DFT (r2SCAN) predicts that monoclinic ZrNb2C3 (C2/m, No. 12) (slab: large) has a F adsorption energy (r2SCAN) of -1.543 eV.

r2SCAN+rVV10 predicts that a neutral lead vacancy defect in rhombohedral Pb5TeS4 (R-3m, No. 166) (Pb-rich limit) has a defect formation energy of 1.75 eV.

hybrid DFT (HSE06) gives monoclinic Pb7Ni8ZrI8O48 (C2, No. 5) a calculated bandgap of 2.01 eV.

DFT (r2SCAN) predicts that hexagonal Zr3Nb2Ge3 (P6_3/mcm, No. 193) has a G of 73 GPa and an E-modulus of 188 GPa.

DFT (r2SCAN) gives monoclinic Ho2HgO4(100) (C2/m, No. 12) a surface energy per unit area of 0.68 J/m2.

DFT (r2SCAN) gives monoclinic Co5Ir2(20-1) (C2/m, No. 12) a WF of 4.41 eV.

r2SCAN+U gives alpha-Sr2Cu(BO3)2 a calculated direct band gap of 2.62 eV and a calculated electronic band gap Eg with SOC included of 2.09 eV.

DFT (r2SCAN) gives orthorhombic YPdGa2 (Cmcm, No. 63) a degree of elongation of the equilibrium particle shape of 1.03, a flatness of the minimum-surface-energy crystal shape of 1.09, a Wulff area ratio A_{hkl}/A_total for the dominant form of 34 %, a weighted surface energy of the Wulff shape of 1.34 J/m2, an E_form (5 nm NP) of -0.664 eV per atom and a sphericity of the Wulff shape of 0.95.

DFT (r2SCAN) gives trigonal CaCd4S5 (P3m1, No. 156) a mean atomic volume of 26.4 Å^3/atom.

HSE06 with spin-orbit coupling where it matters, at 300 K predicts that Lu6In5SbO18 (Cm) (carriers: both) has an n-type DOS effective mass md* at the HSE06 level of 1.04 m₀ and a HSE06 hole DOS mass of 6.22 m₀.

DFT (r2SCAN) predicts that orthorhombic TiV2Mo(010) (Immm, No. 71) has a WF of 4.58 eV.

the study of a defect in DD-RSH-CAM (with r2SCAN's lattice and size correction) gives interstitial P in MgZn4Se5 (P3m1) a donor level below the CBM (DD-RSH-CAM) of 1.74 eV, a defect acceptor ionization energy EA − EV from DD-RSH-CAM of 2.02 eV and a distance of the deepest charge transition level from the closer band edge, calculated with DD-RSH-CAM of 1.47 eV.